Computed values

CO* → C* + O* on CO-precovered Ru(0001) (5.9 CO/nm²), supercell area of 1.02 nm² by harmonic transition-state theory on r2SCAN+rVV10//rev-vdW-DF2 (remark: the same calculation in rev-vdW-DF2 missed its lab check on clean surfaces' barriers) => 200 °C forward rate constant, log10(k/s⁻¹) -9.2, 300 °C forward rate constant, log10(k/s⁻¹) -5.5, 400 °C forward rate constant, log10(k/s⁻¹) -2.9, log₁₀(k_−1/s⁻¹), reverse step, per site with θ = 1 for each reacting adsorbate, T = 300 °C -6.6
surface reaction CCCHCHCC_ads → CHCHCC_ads + C2_ads over Mo(321) by harmonic transition-state theory on r2SCAN+rVV10//rev-vdW-DF2 (remark: the same calculation in rev-vdW-DF2 missed its lab check on barriers) => 200 °C forward rate constant, log10(k/s⁻¹) 3.8, 300 °C forward rate constant, log10(k/s⁻¹) 5.4, 400 °C forward rate constant, log10(k/s⁻¹) 6.5, log₁₀(k_−1/s⁻¹), reverse step, per site with θ = 1 for each reacting adsorbate, T = 300 °C -0.3
detachment of the CCHCHCHCH ring from Rh(cyclo[CCHCHCHCH])(CO)2* on Rh(111), with the ring and Rh(CO)2 both remaining adsorbed by harmonic transition-state theory on r2SCAN+rVV10//rev-vdW-DF2 (remark: the same calculation in rev-vdW-DF2 missed its lab check on barriers; a ligand is bound by another atom than usual; the saddle has no imaginary mode on a rigid slab; the slab's lower magnetic state isn't used) => 200 °C forward rate constant, log10(k/s⁻¹) 4.6, 300 °C forward rate constant, log10(k/s⁻¹) 6.0, 400 °C forward rate constant, log10(k/s⁻¹) 7.0
the reaction Ir(cyclo[C(CH2)CHCHCHCH])(cod)* → Ir(cod)* + cyclo[C(CH2)CHCHCHCH]* on Ir(111), cod: 1,5-cyclooctadiene by harmonic transition-state theory on r2SCAN+rVV10//rev-vdW-DF2 (remark: the same calculation in rev-vdW-DF2 missed its lab check on barriers) => 200 °C forward rate constant, log10(k/s⁻¹) 8.5, 300 °C forward rate constant, log10(k/s⁻¹) 9.4, 400 °C forward rate constant, log10(k/s⁻¹) 10.0, log₁₀(k_−1/s⁻¹), reverse step, per site with θ = 1 for each reacting adsorbate, T = 300 °C 3.5